Computed values

1. Ti2GaN MAX phase, structure optimized with r2SCAN: PBEsol + Boltzmann transport with a constant mean free path (remark: not checked against measurements) orbital magnetoresistance with the field perpendicular to the current (three-axis average, field × mean free path = 100 T nm) 1.7 %, orbital magnetoresistance with the field perpendicular to the current (three-axis average, field × mean free path = 1000 T nm) 40 %, longitudinal Lorentz-force magnetoresistance Δρ/ρ_0 (three-axis mean, B × mean free path = 100 T nm) 0.60 %, longitudinal Lorentz-force magnetoresistance Δρ/ρ_0 (three-axis mean, B × mean free path = 1000 T nm) 10 %